Simulation summary

monoclinic CsPa₃O₂N₄ (P2₁/m), element: N
functional: r2SCAN, with a core hole
average N 1s core-electron binding energy (CEBE) in the core-hole approach: 394.46 eV
span of 1s XPS binding energies over all nitrogen sites: 0.22 eV